First-principles data

r2SCAN gives Si2N2O (Cmc21) (sinoite structure, c < b < a convention, loaded in tension along [010], lateral stresses free to relax) a distance between the Si-N neighbours that the load stretches most (at 27.5% tensile strain) of 1.953 Å, a distance between the Si-N neighbours that the load stretches most (at 30% tensile strain) of 2.009 Å, a distance between the Si-N neighbours that the load stretches most (at 31.2% tensile strain) of 2.049 Å, a distance between the Si-N neighbours that the load stretches most (at 31.9% tensile strain) of 2.086 Å and a distance between the Si-N neighbours that the load stretches most (at 32.5% tensile strain) of 2.104 Å.